DFT results

Task: estimate the r²SCAN result for ordered In0.5Sc0.25Al0.25N (0 1 0) [Cm, No. 8] (8.6 Å thick film) (remark: doubtful: it includes the strain energy of another functional's geometry).
Answer: surface energy 1.52 J/m2

Task: estimate the r²SCAN result for ORb (0 1 0) [Immm, No. 71] (11.9 Å thick film).
Answer: electron affinity 1.01 eV

Q: What does PBEsol give for the (10-10) surface of Tl3InGa2C3 [P-62m] (21.4 Å film)?
A: The density of states within about 0.2 eV of the Fermi level is 0.221 states/eV per atom.

Task: estimate the HSE06+D3(BJ) result for CaF6Sr2 [P-3m1, No. 164].
Answer: theoretical widest gap near the Fermi level 9.291 eV and theoretical gap between filled and empty levels 9.291 eV

Q: What does PBEsol give for α-PbO2-type GeO2 (0 0 1) [Pbcn, No. 60] (7.3 Å thick film)?
A: The ionization potential is 7.36 eV.

Q: What does PET-OMat-S (machine-learned potential) give for CoNiPd [P3m1, No. 156]?
A: The bulk modulus is 182 GPa.

Task: estimate the PBE result for Ta substituting for W in WB4 [Immm] (under +1.5% of biaxial strain in the (001) plane, 1 in 6) (remark: doubtful: it includes the strain energy of another functional's geometry).
Answer: substitution energy -0.02 eV

Q: What does PBEsol give for ordered CuIn0.5Ga0.5Se2 [I-42m, No. 121] (remark: doubtful)?
A: The shear modulus (Hill average) is 25.02 GPa, the Young's modulus (Hill average) is 66.79 GPa, the Poisson's ratio (Hill average) is 0.335, the longitudinal speed of sound in a polycrystal is 4.190 km/s, the transverse speed of sound in a polycrystal is 2.090 km/s and the elastic Debye temperature is 246.4 K.

Task: estimate the LDA result for an atomically thin sheet of Sb2SeTe2 [R3m, No. 160] (1 monolayer) (remark: doubtful).
Answer: ionization potential 5.68 eV

Task: estimate the PBE result for a B-for-C substitution (B_C) (next to 4 Hf and 2 Ta) in C3HfTa2 [I4/mmm, No. 139] (site fraction 1/15) (remark: doubtful: it includes the strain energy of another functional's geometry).
Answer: substitution energy 0.76 eV

Q: What does PW91 give for the (010) surface of TaWSi4 [Cmmm] (8.0 Å film)?
A: The work function is 4.30 eV.

Q: What does LDA give for an atomically thin sheet of GaS [R-3m, No. 166] (1 monolayer)?
A: The ionization potential is 6.44 eV.
When GaS (P63/mmc) is measured, the ionisation energy is 6.5 eV.

Q: What does PET-OMat-S (machine-learned potential) give for Ag4Co3Cu8Ni [P3m1, No. 156]?
A: The formation energy is 0.21 eV/atom.

Q: What does r²SCAN give for ordered Sn0.5Ge0.5Se (1 1 0) [Cmc21, No. 36] (4.2 Å thick film)?
A: The surface energy is 0.13 J/m2.

Q: What does PBEsol give for AlScO3 [C2/m]?
A: The density is 3.551 g/cm³, the mean distance to the nearest neighbour is 1.829 Å, the lattice constant a is 12.60 Å, the lattice constant b is 3.116 Å, the lattice constant c is 5.840 Å and the β of the conventional cell is 101.8 °.
When AlScO3 (perovskite, Pnma) is measured, the density is 4.28 g/cm³.

Task: estimate the r²SCAN result for HfO2 (1 0 0) [P42/nmc, No. 137] (7.1 Å thick film).
Answer: ionization potential 6.13 eV

Task: estimate the Buckingham (force field) result for O2Ti-II (0 0 1) (12.2 Å thick film).
Answer: surface energy 1.90 J/m2
Measurements on O2Ti (rutile, P42/mnm) find a mean surface energy of 2.2 J/m² (anhydrous surface).

Task: estimate the r²SCAN result for an atomically thin sheet of Se6Sn2Ti [R-3, No. 148] (2-layer slab) (remark: doubtful: the cells may differ in a second way, such as a distortion that only some of them made, so their differences needn't come from the stated change).
Answer: electron affinity 6.02 eV

Q: What does PBE give for L1₂-ordered AgPt3 (1 1 1) (9.1 Å thick film)?
A: The density of states within about 0.2 eV of the Fermi level is 0.847 states/eV per atom.

Task: estimate the HSE06@PBE result for wurtzite GaP (11-20) (7.8 Å thick film).
Answer: electron affinity 3.54 eV
As measured, GaP (cubic, F-43m) has an electron affinity of 4 eV.

Task: estimate the r²SCAN result for an atomically thin sheet of beta-Cl2Mg [P-3m1, No. 164] (2-layer slab).
Answer: ionization potential 8.54 eV

Task: estimate the LDA result for C38-type AlGeMn (1 0 0) (5.8 Å thick film).
Answer: magnetic moment 0.71 μB/atom

Task: estimate the PBE result for HfNi2Si2 (1 0 0) [I4/mmm, No. 139] (7.4 Å thick film) (remark: doubtful: it includes the strain energy of another functional's geometry).
Answer: surface energy 2.26 J/m2

Q: What does r2SCAN+D3(BJ) give for TiTaCN [R3m]?
A: The density of states within about 0.4 eV of the Fermi level is 0.311 states/eV per atom.

Task: estimate the PBE result for a neutral Si vacancy in TaSi2 [P3112] (27-atom cell).
Answer: density of states within about 0.4 eV of the Fermi level 0.308 states/eV per atom

Q: What does PBE give for Na2Pt (10-10) [P63/mmc, No. 194] (12.7 Å thick film) (remark: doubtful: it includes the strain energy of another functional's geometry)?
A: The surface energy is 0.29 J/m2.

Task: estimate the rev-vdW-DF2 result for WC-type MoN (11-20) [P-6m2, No. 187] (8.5 Å thick film).
Answer: density of states within about 0.2 eV of the Fermi level 0.612 states/eV per atom

Q: What does r²SCAN give for the (001) surface of B19 TiPd [Pmma] (9.8 Å film) (remark: doubtful: it includes the strain energy of another functional's geometry)?
A: The surface energy is 1.81 J/m2.

Task: estimate the PBE+D3(BJ) result for a Bi-for-Mo substitution (Bi_Mo) in ordered W0.5Mo0.5S2 [P-6m2, No. 187] (site fraction 1/4).
Answer: substitution energy 6.31 eV

Task: estimate the vdW-DF-cx result for S substituting for N (next to 6 Nb) in TaNb3N4 [P-6m2] (1 in 16) (remark: doubtful: it includes the strain energy of another functional's geometry).
Answer: substitution energy 2.46 eV

Q: What does HSE06 give for ordered Ga0.5Al0.5N [P3m1, No. 156]?
A: The theoretical widest gap near the Fermi level is 3.935 eV and the theoretical gap between filled and empty levels is 3.935 eV.

Task: estimate the r2SCAN+D3(BJ) result for ordered ZrS0.5SeTe0.5 [P3m1, No. 156].
Answer: lattice constant a 3.714 Å and lattice constant c 26.28 Å